Compound  Space group  System  Functional  Remark  Result
amorphous Si$_3$N$_4$ with NH$_2$ and NH surface densities of 4.3 and 4.3 nm⁻², respectively  -  C atom (in C3H9Si; bonded to 3 H and Si; one of 3 alike) of reacted SiHMe3 (split into C3H9Si (on N) and H (on Si)), coverage 0.86 per nm²  r2SCAN+rVV10  one small patch, and a learned potential made the glass; the surface is metastable, as it has a lower form; other products may be lower  internuclear distance of the carbon-hydrogen bond 1.09 Å; internuclear distance of the carbon-silicon bond 1.87 Å; height above the topmost non-hydrogen atom of the adsorbate-free surface 2.4 Å
gaseous IrCp(N2)  -  name: (cyclopentadienyl)(dinitrogen)iridium  binary-encounter-Bethe (BEB) theory on Hartree-Fock orbitals with an ωB97M-V threshold  not checked against measurements; Hartree-Fock's electronic state may differ from DFT's  total electron ionization cross section at 8 eV 0.299 Å²; total electron ionization cross section at 10 eV 0.996 Å²; total electron ionization cross section at 12 eV 2.23 Å²; total electron ionization cross section at 15 eV 4.21 Å²; total electron ionization cross section at 20 eV 7.91 Å²; total electron ionization cross section at 30 eV 13.7 Å²
one zinc atom incorporated on the aluminum sublattice of IrAl at 2.2 Å below the Al/Ir-terminated (110) face  -  -  rev-vdW-DF2  this method missed its lab check on pure metals  substitution energy of Zn for Al relative to bulk Zn and bulk Al 1.55 eV; E$_{segr}$ from a like site at 4.4 Å depth to this site (negative if exothermic) 0.20 eV
underdense amorphous InGaZnO$_4$ of density 5.53 g/cm³  -  O atom (bonded to 1 In and 2 Ga; 2.98 Å from the defect) at an O vacancy holding one H (charge +1; as H on metal; the missing O was bonded to 1 Ga and 2 Zn; nearest metals Ga at 1.7 Å, Zn at 2.0 Å, Ga at 3.0 Å, Zn at 3.1 Å and Ga at 3.7 Å)  r2SCAN meta-GGA  such values missed their lab check; a learned potential made the glass  ¹⁷O quadrupole coupling C_Q (eQV_zz/h) 5.04 MHz; electric-field-gradient (EFG) asymmetry η 0.76
amorphous In-Ga-Zn oxide (In:Ga:Zn = 1:1:2)  -  In atom (bonded to 5 O at 2.05 to 2.19 Å), defect-free, quenched sample 3  r2SCAN meta-GGA  such values missed their lab check, which had only other elements; a learned potential made the glass  quadrupole coupling constant C_Q of ¹¹⁵In 261 MHz; electric-field-gradient (EFG) asymmetry η 0.85
HfZrO$_4$  Pc  Ti-for-Hf substitution, polar orthorhombic phase, Hf and Zr in alternate (001) planes, charge +2, spin 1, about C1 symmetry, nucleus: O with 2 Zr at 2.02 to 2.26 Å and 1 Hf at 2.12 Å, 2.68 Å from the atom with the most spin  HSE06 hybrid DFT  a lower, rearranged state exists  N$_p$↑ − N$_p$↓ in the atom's PAW sphere 0.049 electrons
4H-SiC  -  vacancy–O complex ($\mathrm{V_{Si}}$–$\mathrm{O_{C}}$), in its lowest form at each charge  DD-r2SCAN  not checked against measurements  Ω$_{rel}$ at q = 0 -0.9 Å^3; formation energy sensitivity to equibiaxial tensile strain in the (001) plane for the defect with charge 0, ∂E$_{form}$/∂ε -17 meV/%; strain derivative of the defect formation energy for uniaxial stress along [100] (tensile strain positive), charge state 0, minimum over defect orientations -33 meV/%; rate of change of the formation energy with uniaxial-stress tensile strain along [100], q = 0, highest value over orientations 46 meV/%
MgF$_2$(110)  -  reaction MgI* + F* → Mg vacancy + MgFI(g) at a top Mg atom (originally bonded to 5 F), 1.58 nm² cell  ωB97M-V//r2SCAN+rVV10  not checked against measurements  E$_{des}$(etch product) 5.18 eV
Ge(100)-(2×1), with one Cl on each dimer atom  -  etch step (*Ge)GeCl3 + *Ge-Cl → *Ge-*Ge + GeCl4(g), where the two that stay were already bonded before the step (GeCl4 leaving, with a neighbour's Cl; once the site has reacted with 2 HCl), 1.28 nm² cell  transition-state theory on HSE06-D3(BJ)//r2SCAN+rVV10  r2SCAN+rVV10 missed its lab check on barriers; includes the strain of a crowded layer  log10 of the rate constant for crossing the barrier (in s⁻¹) at 25 °C -10.7; log10 of the rate constant for crossing the barrier (in s⁻¹) at 250 °C -0.3; log10 of the rate constant for crossing the barrier (in s⁻¹) at 600 °C 5.3
a-InGaZnO (In:Ga:Zn = 3:2:1)  -  In atom (with a share of the trapped electrons; neighbours O at 2.11, 2.15 and 2.20 Å; nearest metal In at 2.80 Å; 2.22 Å from the defect) at an O vacancy holding one H (charge -1; as H on metal; the missing O was bonded to 2 In and 2 Ga; nearest metals Ga at 2.0 Å, In at 2.1 Å, In at 2.2 Å, Ga at 2.2 Å and In at 3.5 Å)  LAK ΔSCF on r2SCAN geometries  not checked against measurements; a learned potential made the glass; metals trap two of the electrons, and in HSE06 such forms are almost never as stable as charge +1; without the cell's charged background, about 0.2 eV higher per unit of positive charge  In 3d chemical shift in binding energy, referenced to the average of all In sites in the defect-free film -0.43 eV
gas-phase negative ion formation via e⁻ + TiF$_3$Cl → TiF$_2$Cl⁻ + F  -  -  PBE0-D3(BJ)//ωB97X-D3(BJ)  not checked against measurements; a ground state's spin is unsure  0 K thermochemical threshold energy 4.06 eV
aqueous [AsOCl(OH)]⁻  -  trigonal pyramidal, singlet  B3LYP-D4/C-PCM with no outer waters  -  O–H bond length of the H with the most positive partial charge 0.974 Å; zero-point energy 42.8 kJ mol⁻¹; CN of As 3
isolated Ni_ad on pseudomorphic Ni_2ML/Cu(111)  -  -  transition-state theory on r2SCAN+rVV10 with PBEsol's prefactor  not checked against measurements; the added element's arrangement is assumed; only a scale, as the barrier is under 3 kT  k$_{hop}$ per path along the easiest direction (T = 100 °C) 1.8e+11 s⁻¹; k$_{hop}$ per path along the easiest direction (T = 250 °C) 3.9e+11 s⁻¹; k$_{hop}$ per path along the easiest direction (T = 400 °C) 6e+11 s⁻¹
the aqueous conversion of [MnF(OH)(H2O)4] (octahedral, sextet) to [MnF(OH)(H2O)3] (trigonal bipyramidal, sextet)  -  balanced by liquid water  ωB97M-V/SMD//B3LYP-D4 with no outer waters  not checked against measurements  standard Gibbs energy difference (products − reactants) at 25 °C -5.9 kJ mol⁻¹
C6H5NH2 on clean Mo(110)  -  coverage 0.89 per nm², intact  r2SCAN+rVV10  this method missed its lab check  E$_{ads}$ (negative for stable adsorption) -3.47 eV
CH3CH adsorbed on Si/Ti-terminated Ti5Si3(0001)  -  -  rev-vdW-DF2  the program warned about an electronic state  total net Bader charge summed over the adsorbate atoms -0.88 e; ΔΦ$_{ads}$ at an area of 1.44 nm² per adsorbate -0.33 eV; harmonic ν$_{max}$ of the adsorbate 2975 cm^-1